rev-vdW-DF2 gives NH2NH on the (211) surface of rhodium precovered with 9.4 NH species per nm² (slab cell with a surface area of 1.07 nm²) a closest N(ads)–Rh(surf) contact of 2.04 Å, a largest N-H bond length inside the adsorbate of 1.03 Å and a N–N bond length in the adsorbate of 1.43 Å.